First-principles data

Q: What does r2SCAN meta-GGA give for a (211)-oriented surface of Mo?
A: The E_vac − EF is 4.09 eV.
Measurements on it find a work function of 4.6 eV (bcc, single crystal, (211) face, clean surface, relative to the tip's average work function, probe-hole field emission microscopy).

Task: estimate the r2SCAN meta-GGA result for B1 RbCl.
Answer: mass per unit volume 2.77 g/cc and atomization energy per atom 3.25 eV per atom
When it is measured, the density is 2.76 g/cm³ (NaCl type) and the cohesive energy is 3.35 eV per atom (from formation heats).